SnInAu8Pd2 (P-1), -2.25% (001) biaxial strain
functional: r2SCAN meta-GGA
calculated band-gap energy: 0.00 eV